Simulation summary

1. NiAs-type PtSb (space group P63/mmc), +2% biaxial strain in the (11-20) plane, other dimensions held: DFT-PBE mean distance to the nearest neighbour 2.830 Å, shortest distance from Sb to its first shell of neighbours 2.836 Å, longest distance from Sb to its first shell of neighbours 2.849 Å
2. Li2PtGa (space group F-43m, no. 216), +3% biaxial strain in the (110) plane, other dimensions held: DFT-PBEsol mean distance to the nearest neighbour 2.626 Å, shortest distance from Pt to its first shell of neighbours 2.631 Å, longest distance from Pt to its first shell of neighbours 2.682 Å
3. TaAl (space group P4/mmm, no. 123), on the lattice of VAl: DFT-PBE mean distance to the nearest neighbour 2.668 Å, mean distance from the Ta site to its 12 nearest neighbours 2.726 Å
4. CoPdF4 (space group Cmmm, no. 65), on the lattice of CoNiF4: DFT-PBE mean distance to the nearest neighbour 1.962 Å, mean distance from the Pd site to its 6 nearest neighbours 2.128 Å
5. PbTiO3 (space group Pm-3m, no. 221), on the lattice of PbZrO3: DFT-PBEsol mean distance to the nearest neighbour 2.242 Å, mean distance from the Ti site to its 6 nearest neighbours 2.070 Å
6. SnWO5 (space group Pmn21, no. 31), +3% uniaxial strain along [100], other dimensions held: DFT-PBE mean distance to the nearest neighbour 1.910 Å, shortest distance from Sn to its first shell of neighbours 1.959 Å, longest distance from Sn to its first shell of neighbours 2.183 Å
7. Hf4SeS3Te4, two-dimensional structure, -2% biaxial strain in its plane: DFT-PBEsol mean distance to the nearest neighbour 2.634 Å, height between the outermost atoms 3.480 Å, shortest distance from Hf to its first shell of neighbours 2.499 Å, longest distance from Hf to its first shell of neighbours 2.872 Å
8. VSTe, two-dimensional structure: DFT-PBEsol mean distance to the nearest neighbour 2.449 Å
9. TaMoTe4, two-dimensional structure: DFT-PBEsol mean distance to the nearest neighbour 2.729 Å, height between the outermost atoms 3.802 Å, lattice constant a 3.540 Å, lattice constant b 6.124 Å, mean distance from the Te site to its 3 nearest neighbours 2.749 Å
10. Ca2AgAuP2 (space group P-6m2, no. 187), on the lattice of Sr2AgAuP2: DFT-PBE mean distance to the nearest neighbour 2.793 Å, mean distance from the Ca site to its 12 nearest neighbours 3.308 Å
11. TiPd4AlI2 (space group Imm2, no. 44), +2.4% biaxial strain in the (001) plane, other dimensions held: PBE+D3(BJ) mean distance to the nearest neighbour 2.647 Å, shortest distance from Pd to its first shell of neighbours 2.524 Å, longest distance from Pd to its first shell of neighbours 2.881 Å
12. Fe4CoPt2Ni (space group Amm2), +5.4% shear strain between [001] and [010]: DFT-PBEsol mean distance to the nearest neighbour 2.468 Å, shortest distance from Co to its first shell of neighbours 2.393 Å, longest distance from Co to its first shell of neighbours 2.743 Å